PBEsol run on tetragonal iron boride Fe2B (101) surface (space group I4/mcm), 6.4 Å slab finished: net magnetic moment μ = 1.33 μB/atom